orthorhombic RhCu5(100) surface (Cmmm, no. 65), 5.5 Å thick; DFT-HSE06; density of states within about 0.2 eV of the Fermi energy 0.349 states/eV per atom
2H-TaSe2 (P63/mmc), O substituting for Se, 1 in 16; DFT-r2SCAN (remark: doubtful: the cells may differ in a second way, such as a distortion that only some of them made, so their differences needn't come from the stated change); density of states within about 0.4 eV of the Fermi energy 0.573 states/eV per atom
CsKAgSb (Ama2); HISS; calculated bandgap energy 1.9 eV
cubic ZrNiCuAl (F-43m, no. 216); DFT-r2SCAN; mean atomic volume 14 Å³/atom